Simulation summary

| Crystal | Space group | Case | Functional | Remark | Result |
|---|---|---|---|---|---|
| wurtzite ZnO | P63mc | K on Zn's site, charge -1 | hybrid DFT (HSE06) | - | on-site force constant of K (softest direction) 6.9 eV/Å²; on-site force constant of K (intermediate direction) 7.3 eV/Å²; on-site force constant of K (stiffest direction) 7.3 eV/Å² |
| TaAl₃ | I4/mmm | D0₂₂, shear (001)/[010], all other stress components relaxed | DFT (r2SCAN) | past the first instability in r2SCAN | true shear stress (at 24.5% shear strain) 19.1 GPa; true shear stress (at 28% shear strain) 19.7 GPa; true shear stress (at 30% shear strain) 19.8 GPa; true shear stress (at 31.5% shear strain) 19.7 GPa; true shear stress (at 33.2% shear strain) 19.4 GPa |
| bare cubic TaN(100), distorted | - | O atom (in ClMoO2; bonded to Mo, and to Ta of the surface; one of 2 alike) of the adsorbed product of the step MoO2Cl2 → MoO2Cl* + Cl*, coverage 0.65 per nm² | PBEsol ΔSCF on r2SCAN+rVV10 geometries | its lab check passed, but had no case like this; the thin slab distorts; the surface is metastable, as it has a lower form; the program warned about the relaxation's electronic state; the slab is probably too thin, so it may be 0.4 eV off; the product may have lower forms | core-level O 1s binding energy (from the Fermi level, calibrated to one measured line) 530.23 eV |
| ligand-exchange equilibrium [TaO(OH)₃(H₂O)₂] + C₅H₉NO₂ ⇌ [Ta(C₅H₉NO₂)(OH)₅] + H₂O in water | - | ligand, in any protonation state: L-prolinate | PBE0-D3(BJ)/SMD//B3LYP-D4 with no outer waters | not checked against measurements, and ωB97M-V/SMD's mean absolute error on binding constants is 9.3 log units | log10 of the equilibrium constant at 25 °C 3.1 |
| amorphous In-Ga-Zn oxide (In:Ga:Zn = 2:1:2) | - | O atom (bonded to 1 In, 1 Ga and 1 Zn at 1.80 to 2.10 Å), defect-free, quenched sample 6 | LAK on r2SCAN geometries | such values missed their lab check; a learned potential made the glass | quadrupole coupling C_Q of ¹⁷O 4.33 MHz |
| the reaction RuOF4* + Al* → RuOF3* + AlF* on Ru(0001) precovered with 13.8 Al per nm² | - | 1.02 nm² cell | rev-vdW-DF2 | this method missed its lab check on clean surfaces' barriers; an adsorbed state may be short-lived; it may split as it lands; the surface itself rearranges; the barrier may be too high, as the path starts above the reactants' lowest state; the barrier may be too low, as DFT didn't follow the whole path | activation barrier from the separately adsorbed reactants 1.40 eV |
| fluorinated bixbyite In2O3(111), with 10.1 F per nm² | - | recoil ejection of F from the surface, kick along the outward normal to the F atom, which has 2 F-In bonds to the surface and lies 0.39 Å below the highest atom, 1.78 nm² cell at 0 K | r2SCAN molecular dynamics | not checked against measurements | threshold recoil energy 5.26 eV; ratio of the threshold recoil energy to the frozen-atom removal energy 0.99 |
| CuAl2 | I4/mcm | randomly placed W atoms on Al sites, 6.2 per 100 lattice sites, or 9% of the Al sites, atoms at rest, averaged over directions | r2SCAN + Kubo-Greenwood on PBEsol geometries | - | residual resistivity 91.5 μΩ cm; residual resistivity per defect concentration 15 μΩ cm per % of sites |